| Crystal | System | Theory | Hirshfeld charge on the Ti atom [e] | Hirshfeld charge on the isocyanato ligand [e] | Hirshfeld charge on each dimethylamido ligand [e] |
|---|---|---|---|---|---|
| gaseous Ti(NCO)(NMe2)3 | name: tris(dimethylamido)(isocyanato)titanium | ωB97X-D3(BJ) | 0.53 | -0.36 | -0.06 |